pyrochlore Sn$_{2}$Lu$_{2}$O$_{7}$, carriers: holes / HSE06 with spin-orbit coupling where it matters, averaged at 300 K / average hole effective mass (HSE06) 2.10 m0
Mg6Ni5O12 [P31] / r²SCAN+U / net spin moment 0.00 μ_B/atom
Cs2KSc(BO3)2 [P21], temperature: 300 / Boltzmann equation in the hybrid HSE06 / average lattice thermal conductivity at 300 K from the Boltzmann transport equation (HSE06) 0.62 W/(m·K) / lattice thermal conductivity along the least conductive direction at 300 K (BTE, HSE06) 0.52 W/(m·K) / κ$_{L}$ anisotropy (max/min) at 300 K from the HSE06 phonon BTE 1.35 / mean relative phonon linewidth at 300 K (BTE, HSE06) 5.94 % / relative weight of the Wigner coherence term in κ$_{lat}$ at 300 K (BTE with the HSE06 hybrid functional) 39.34 %
(111)-oriented Pd$_{5}$Na$_{2}$P$_{3}$ surface [C2/c] / r2SCAN / surface formation energy 0.61 J m-2
Sc$_{2}$NaPS$_{2}$ [P$\bar{3}$m1] / r²SCAN+rVV10 / calculated bandgap 0.55 eV
Pt$_{2}$MgY [P4/mmm] / r2SCAN / average volume per atom 18.5 Å³/atom
Nb$_{2}$Ti$_{2}$LaLi$_{3}$O$_{12}$ [R3] / HSE06 / electronic dielectric constant 5.05 / lowest Γ-point optical vibrational wavenumber 71 cm^-1 / frequency of the highest optical mode at the Γ point (LO–TO splitting included) 870 cm^-1
MoCu3Ga3 [R-3m] / r2SCAN / theoretical density 7.74 g/cm^3 / formation energy with respect to competing phases 143 meV per atom / E$_{coh}$ 3.70 eV atom⁻¹ / electronic DOS g(E$_{F}$) 0.40 per eV per atom
Li2SrTiS4 [I-42m] / HSE06 / calculated bandgap 2.93 eV
Pt6SbAsTe2 [P-6m2], (10-15) surface / r²SCAN+D4 / surface formation energy 0.92 J m-2
MgAuSb [I-4c2] / r2SCAN / theoretical density 8.59 g/cm^3 / E$_{coh}$ 2.91 eV atom⁻¹ / electronic DOS g(E$_{F}$) 0.042 per eV per atom
Ca$_{3}$KN$_{12}$ [P6/mmm] / r2SCAN / current spin polarisation (positive for majority spin) 0.00 % / smallest unscreened plasma frequency for any polarisation direction 2.00 eV / largest principal plasma frequency 2.23 eV / ρλ product 25.4 10⁻¹⁶ Ω m² / ρλ figure of merit along the optimum axis 24.0 10⁻¹⁶ Ω m² / resistivity times electron mean free path along the axis where the product is largest 26.1 10⁻¹⁶ Ω m²
Zn$_{2}$GeS$_{4}$ [I$\bar{4}$2m] / r2SCAN / theoretical density 3.70 g/cm^3 / formation energy with respect to competing phases 7 meV per atom / E$_{coh}$ 3.39 eV atom⁻¹
(110)-oriented Mg$_{4}$B$_{6}$O$_{13}$ surface [I$\bar{4}$3m] / r2SCAN / surface formation energy 1.35 J m-2
(101)-oriented Be$_{4}$CdTe$_{5}$ surface [I$\bar{4}$m2] / r²SCAN+rVV10 (remark: may be polar) / surface formation energy 0.58 J m-2
V$_{2}$Al$_{2}$CaBaSi$_{2}$O$_{12}$ [P$\bar{1}$], temperature: 300 / Boltzmann equation in PET-OMat, on a structure that the potential relaxed and DFT didn't / relative coherence contribution to the lattice thermal conductivity at 300 K (BTE, machine-learned potential) 26.86 % / four-phonon scattering rate normalized to the total rate for heat-carrying phonons at 300 K (BTE with MLP force constants) 8.8 % / cutoff MFP giving half of the total lattice thermal conductivity at 300 K by the BTE with a machine-learned force field 2.5 nm / BTE-calculated a-axis lattice thermal conductivity κ$_{L}$ at T = 300 K using a machine learning potential (MLP) 3.41 W/(m·K) / lattice contribution to the thermal conductivity along b at 300 K (Boltzmann transport, ML interatomic potential) 3.31 W/(m·K) / lattice thermal conductivity along the c axis at 300 K (BTE, MLIP) 0.66 W/(m·K)
Cu$_{2}$CaO$_{2}$ [I4$_{1}$/amd], temperature: 600, bands: hse06, doping: 21 / Boltzmann transport at a constant relaxation time (r²SCAN's bands fitted to HSE06's, with spin-orbit coupling) / n-type PF_max (600 K, τ = 10 fs) 6.3 μW/(cm K²) / best-axis power factor S²σ at optimal electron doping at 600 K for a relaxation time of 10 fs 7.4 μW/(cm K²) / ratio of the maximum n-type power factor along the best axis to the worst-axis power factor at the same carrier concentration and 600 K 1.8 / S (p-type, 10²¹ cm⁻³, 600 K, constant τ) 204 μV K⁻¹ / hole transport effective mass at 600 K and a carrier density of 10²¹ cm⁻³ 5.42 m0 / complexity factor N$_{v}$*K* for p-type doping of 10²¹ carriers/cm³ at 600 K 0.9
BeCo$_{2}$B$_{2}$ [Cmmm] / r2SCAN / theoretical density 6.33 g/cm^3 / formation energy with respect to competing phases 73 meV per atom / E$_{coh}$ 5.32 eV atom⁻¹ / electronic DOS g(E$_{F}$) 0.26 per eV per atom
MgAlB4 [Immm], (112) surface / r2SCAN / surface formation energy 2.12 J m-2
MgSi$_{2}$P$_{2}$Cl$_{2}$ [R$\bar{3}$m] / r²SCAN+rVV10 / average sound velocity v$_{m}$ 2.79 km/s / maximum sound velocity over all directions 7.57 km/s / minimum acoustic velocity v$_{min}$ over all propagation directions 1.71 km/s / longitudinal acoustic impedance of the polycrystalline aggregate 12.2 MRayl / amorphous limit of the lattice thermal conductivity at 300 K from the Cahill model 0.74 W/(m·K)
ZnBeS2 [I-42d] / DD-RSH-CAM with spin-orbit coupling / calculated bandgap 4.69 eV
SnCuMg [Pnma] / r²SCAN+rVV10 / net spin moment 0.00 μ_B/atom
Sn$_{2}$CuLiTe$_{3}$ [R3m] / HSE06 / net spin moment 0.00 μ_B/atom
CaSi$_{2}$C$_{2}$ [R$\bar{3}$m] / HSE06 / net spin moment 0.00 μ_B/atom